Computed values

* nitrided SiO$_{2}$ layer on the basal faces of 4H-SiC, Si atom (bonded to 4 C at 1.87 to 1.96 Å; 2.5 Å from the defect's centre; 0.7 Å into the 4H-SiC from the interface at the Si face (0001) of 4H-SiC) at interstitial H (charge +1; 1.1 Å into the amorphous SiO2 from the interface at the Si face (0001) of 4H-SiC) in a stack: hybrid DFT (HSE06) (remark: one small model of the interface) ground-state IAO charge of Si 1.05 e